Simulation summary

formula & space group & method & remark & formation energy per atom [eV atom⁻¹] \\
\hline
C2 Ge2 Pb5 Sn1 & R3m & DFT-LDA & doubtful: it includes the strain energy of another functional's geometry & 0.9 \\
ordered Sc$_{0.6}$Ga$_{0.4}$N & R-3m & PET-OMAD-S (machine-learned potential) & - & -1.3 \\
C1 Hf2 N2 Ti1 & I4mm & r2SCAN+SOC & - & -1.7 \\
Nb3 S8 Se1 & C2/m & HSE06+D3(BJ) & - & -0.8 \\